compound; space group; functional; result
Pd3PtB; Immm; r2SCAN; "11 component of the elastic stiffness tensor in Voigt notation 280 GPa; 12 component of the elastic stiffness tensor in Voigt notation 171 GPa; 13 component of the elastic stiffness tensor in Voigt notation 155 GPa; 22 component of the elastic stiffness tensor in Voigt notation 213 GPa; 23 component of the elastic stiffness tensor in Voigt notation 171 GPa; 33 component of the elastic stiffness tensor in Voigt notation 235 GPa"
WNiPt2; Pmmm; r2SCAN; "44 component of the elastic stiffness tensor in Voigt notation 152 GPa; 55 component of the elastic stiffness tensor in Voigt notation 72.5 GPa; 66 component of the elastic stiffness tensor in Voigt notation 164 GPa"
IrSnAgS3; No. 63; r2SCAN; "44 component of the elastic stiffness tensor in Voigt notation 28.9 GPa; 55 component of the elastic stiffness tensor in Voigt notation 37.1 GPa; 66 component of the elastic stiffness tensor in Voigt notation 21.5 GPa"
Al3Nb2; No. 43; r2SCAN; "44 component of the elastic stiffness tensor in Voigt notation 87.4 GPa; 55 component of the elastic stiffness tensor in Voigt notation 97.6 GPa; 66 component of the elastic stiffness tensor in Voigt notation 77.0 GPa"
cubic perovskite SrTaO3; Pm-3m; r2SCAN; "11 component of the elastic stiffness tensor in Voigt notation 407 GPa; 12 component of the elastic stiffness tensor in Voigt notation 97.6 GPa; 44 component of the elastic stiffness tensor in Voigt notation 59.6 GPa"
SnLa4AsTe2; No. 10; r2SCAN+rVV10; 46 component of the elastic stiffness tensor in Voigt notation 20.6 GPa
triclinic CaSi2O5; -; r2SCAN; "24 component of the elastic stiffness tensor in Voigt notation 8.2 GPa; 25 component of the elastic stiffness tensor in Voigt notation -35.3 GPa; 26 component of the elastic stiffness tensor in Voigt notation -6.2 GPa; 34 component of the elastic stiffness tensor in Voigt notation -20.2 GPa; 35 component of the elastic stiffness tensor in Voigt notation -22.7 GPa; 36 component of the elastic stiffness tensor in Voigt notation -9.2 GPa"
orthorhombic perovskite OsCaO3; -; r2SCAN; "44 component of the elastic stiffness tensor in Voigt notation 48.8 GPa; 55 component of the elastic stiffness tensor in Voigt notation 126 GPa; 66 component of the elastic stiffness tensor in Voigt notation 75.5 GPa"
Sr4Ba3O7; No. 71; r2SCAN; "11 component of the elastic stiffness tensor in Voigt notation 144 GPa; 12 component of the elastic stiffness tensor in Voigt notation 47.9 GPa; 13 component of the elastic stiffness tensor in Voigt notation 55.0 GPa; 22 component of the elastic stiffness tensor in Voigt notation 152 GPa; 23 component of the elastic stiffness tensor in Voigt notation 48.6 GPa; 33 component of the elastic stiffness tensor in Voigt notation 144 GPa"
CuNi6Fe2; No. 12; r2SCAN; "11 component of the elastic stiffness tensor in Voigt notation 325 GPa; 12 component of the elastic stiffness tensor in Voigt notation 174 GPa; 13 component of the elastic stiffness tensor in Voigt notation 124 GPa; 22 component of the elastic stiffness tensor in Voigt notation 269 GPa; 23 component of the elastic stiffness tensor in Voigt notation 163 GPa; 33 component of the elastic stiffness tensor in Voigt notation 321 GPa"
Nb5ScC6; No. 12; r2SCAN; "44 component of the elastic stiffness tensor in Voigt notation 230 GPa; 55 component of the elastic stiffness tensor in Voigt notation 229 GPa; 66 component of the elastic stiffness tensor in Voigt notation 207 GPa; 15 component of the elastic stiffness tensor in Voigt notation -33.0 GPa; 25 component of the elastic stiffness tensor in Voigt notation 34.3 GPa; 35 component of the elastic stiffness tensor in Voigt notation 0.2 GPa"
CdCu2Pr2; No. 12; r2SCAN; 46 component of the elastic stiffness tensor in Voigt notation 0.1 GPa
gallium metaphosphate; No. 9; r2SCAN; "11 component of the elastic stiffness tensor in Voigt notation 148 GPa; 12 component of the elastic stiffness tensor in Voigt notation 47.9 GPa; 13 component of the elastic stiffness tensor in Voigt notation 23.8 GPa; 22 component of the elastic stiffness tensor in Voigt notation 158 GPa; 23 component of the elastic stiffness tensor in Voigt notation 42.1 GPa; 33 component of the elastic stiffness tensor in Voigt notation 113 GPa"
AuPd4Mn; No. 65; r2SCAN; "11 component of the elastic stiffness tensor in Voigt notation 202 GPa; 12 component of the elastic stiffness tensor in Voigt notation 146 GPa; 13 component of the elastic stiffness tensor in Voigt notation 141 GPa; 22 component of the elastic stiffness tensor in Voigt notation 208 GPa; 23 component of the elastic stiffness tensor in Voigt notation 149 GPa; 33 component of the elastic stiffness tensor in Voigt notation 201 GPa"
Ag3YS3; No. 148; r2SCAN; "11 component of the elastic stiffness tensor in Voigt notation 115 GPa; 12 component of the elastic stiffness tensor in Voigt notation 66.9 GPa; 13 component of the elastic stiffness tensor in Voigt notation 55.2 GPa; 33 component of the elastic stiffness tensor in Voigt notation 79.9 GPa; 44 component of the elastic stiffness tensor in Voigt notation 2.8 GPa; 14 component of the elastic stiffness tensor in Voigt notation -2.0 GPa"
PtRhY2Si4; No. 38; r2SCAN; "11 component of the elastic stiffness tensor in Voigt notation 203 GPa; 12 component of the elastic stiffness tensor in Voigt notation 79.0 GPa; 13 component of the elastic stiffness tensor in Voigt notation 126 GPa; 22 component of the elastic stiffness tensor in Voigt notation 188 GPa; 23 component of the elastic stiffness tensor in Voigt notation 108 GPa; 33 component of the elastic stiffness tensor in Voigt notation 219 GPa"
VTiAs2; No. 164; r2SCAN; "11 component of the elastic stiffness tensor in Voigt notation 157 GPa; 12 component of the elastic stiffness tensor in Voigt notation 49.3 GPa; 13 component of the elastic stiffness tensor in Voigt notation 99.0 GPa; 33 component of the elastic stiffness tensor in Voigt notation 192 GPa; 44 component of the elastic stiffness tensor in Voigt notation 118 GPa; 14 component of the elastic stiffness tensor in Voigt notation -0.1 GPa"
SnCuPt6; No. 123; r2SCAN; "11 component of the elastic stiffness tensor in Voigt notation 291 GPa; 12 component of the elastic stiffness tensor in Voigt notation 203 GPa; 13 component of the elastic stiffness tensor in Voigt notation 204 GPa; 33 component of the elastic stiffness tensor in Voigt notation 279 GPa; 44 component of the elastic stiffness tensor in Voigt notation 77.3 GPa; 66 component of the elastic stiffness tensor in Voigt notation 72.4 GPa"
C7H12Li2O11S; No. 2; r2SCAN+rVV10; "11 component of the elastic stiffness tensor in Voigt notation 34.8 GPa; 12 component of the elastic stiffness tensor in Voigt notation 21.6 GPa; 13 component of the elastic stiffness tensor in Voigt notation 13.6 GPa; 22 component of the elastic stiffness tensor in Voigt notation 53.3 GPa; 23 component of the elastic stiffness tensor in Voigt notation 11.2 GPa; 33 component of the elastic stiffness tensor in Voigt notation 94.4 GPa"
Au6Ag2Mn; No. 12; r2SCAN; 46 component of the elastic stiffness tensor in Voigt notation 1.0 GPa
C6H7N2NaO6; No. 2; r2SCAN+rVV10; "44 component of the elastic stiffness tensor in Voigt notation 9.8 GPa; 55 component of the elastic stiffness tensor in Voigt notation 15.5 GPa; 66 component of the elastic stiffness tensor in Voigt notation 9.3 GPa; 14 component of the elastic stiffness tensor in Voigt notation -2.4 GPa; 15 component of the elastic stiffness tensor in Voigt notation -2.2 GPa; 16 component of the elastic stiffness tensor in Voigt notation -3.1 GPa"
SrHgAs2O7; P-1; r2SCAN; "24 component of the elastic stiffness tensor in Voigt notation 3.3 GPa; 25 component of the elastic stiffness tensor in Voigt notation -5.0 GPa; 26 component of the elastic stiffness tensor in Voigt notation -7.3 GPa; 34 component of the elastic stiffness tensor in Voigt notation 7.3 GPa; 35 component of the elastic stiffness tensor in Voigt notation -3.0 GPa; 36 component of the elastic stiffness tensor in Voigt notation -0.5 GPa"
Ag3K3As2; No. 166; r2SCAN+rVV10; "11 component of the elastic stiffness tensor in Voigt notation 50.7 GPa; 12 component of the elastic stiffness tensor in Voigt notation 15.7 GPa; 13 component of the elastic stiffness tensor in Voigt notation 19.1 GPa; 33 component of the elastic stiffness tensor in Voigt notation 53.7 GPa; 44 component of the elastic stiffness tensor in Voigt notation 14.2 GPa; 14 component of the elastic stiffness tensor in Voigt notation -9.3 GPa"
AlNiIO6; No. 102; r2SCAN; "11 component of the elastic stiffness tensor in Voigt notation 279 GPa; 12 component of the elastic stiffness tensor in Voigt notation 167 GPa; 13 component of the elastic stiffness tensor in Voigt notation 124 GPa; 33 component of the elastic stiffness tensor in Voigt notation 437 GPa; 44 component of the elastic stiffness tensor in Voigt notation 113 GPa; 66 component of the elastic stiffness tensor in Voigt notation 177 GPa"
Mg8PdZn2; C2/m; r2SCAN; "44 component of the elastic stiffness tensor in Voigt notation 42.1 GPa; 55 component of the elastic stiffness tensor in Voigt notation 19.8 GPa; 66 component of the elastic stiffness tensor in Voigt notation 29.3 GPa; 15 component of the elastic stiffness tensor in Voigt notation -9.4 GPa; 25 component of the elastic stiffness tensor in Voigt notation -0.9 GPa; 35 component of the elastic stiffness tensor in Voigt notation 8.5 GPa"
Mn9Ca2O13; No. 2; r2SCAN+U; "45 component of the elastic stiffness tensor in Voigt notation -6.4 GPa; 46 component of the elastic stiffness tensor in Voigt notation -0.4 GPa; 56 component of the elastic stiffness tensor in Voigt notation -1.6 GPa"
Bi2Si3O9; No. 176; r2SCAN; "11 component of the elastic stiffness tensor in Voigt notation 139 GPa; 12 component of the elastic stiffness tensor in Voigt notation 19.0 GPa; 13 component of the elastic stiffness tensor in Voigt notation 33.4 GPa; 33 component of the elastic stiffness tensor in Voigt notation 83.6 GPa; 44 component of the elastic stiffness tensor in Voigt notation 43.1 GPa"
IrTl2K2O6; No. 12; r2SCAN; 46 component of the elastic stiffness tensor in Voigt notation 2.8 GPa
IrScTe; No. 216; r2SCAN; "11 component of the elastic stiffness tensor in Voigt notation 210 GPa; 12 component of the elastic stiffness tensor in Voigt notation 94.4 GPa; 44 component of the elastic stiffness tensor in Voigt notation 64.0 GPa"
InBO2; P41; r2SCAN; "11 component of the elastic stiffness tensor in Voigt notation 24.8 GPa; 12 component of the elastic stiffness tensor in Voigt notation 11.4 GPa; 13 component of the elastic stiffness tensor in Voigt notation 21.6 GPa; 33 component of the elastic stiffness tensor in Voigt notation 90.6 GPa; 44 component of the elastic stiffness tensor in Voigt notation 21.0 GPa; 66 component of the elastic stiffness tensor in Voigt notation 13.4 GPa"
Al3Zn3Ta2; No. 47; r2SCAN; "11 component of the elastic stiffness tensor in Voigt notation 256 GPa; 12 component of the elastic stiffness tensor in Voigt notation 93.4 GPa; 13 component of the elastic stiffness tensor in Voigt notation 81.3 GPa; 22 component of the elastic stiffness tensor in Voigt notation 247 GPa; 23 component of the elastic stiffness tensor in Voigt notation 85.1 GPa; 33 component of the elastic stiffness tensor in Voigt notation 262 GPa"
NiCoTe2O6; No. 5; r2SCAN+U; 46 component of the elastic stiffness tensor in Voigt notation 2.1 GPa